ZrAgSn (space group P-62m)
functional: PET-MAD-S 1.6 (machine-learned potential)
heat of formation: -0.2 eV/atom

TlKC₂O₆ (space group No. 148)
functional: mBEEF
remark: doubtful: it includes the strain energy of another functional's geometry
heat of formation: -1.5 eV/atom

AgNa2Cl3 (space group P-3m1), on the lattice of KNa2Cl3
functional: HSE06
computed minimum direct energy gap: 4.177 eV

GaAlCs₂C₄O₁₂ (space group No. 2), +2% [100] uniaxial strain, lateral dimensions fixed
functional: PBEsol
computed minimum direct energy gap: 4.037 eV

Mo₂WS₂Se₄ (space group No. 8)
functional: rev-vdW-DF2
volume: 20 Å³ per atom

C₅H₄N₂Se₂ (space group No. 11), at a pressure of 1.5 GPa
functional: rVV10
computed electronic band gap: 0.0 eV

Ti₂FeSi₂ (space group No. 71), applied [001]–[010] shear of +3%
functional: HSE06
computed electronic band gap: 0.0 eV

HgIn2Se4 (space group I-4)
functional: PBEsol
me*: 0.07 m_e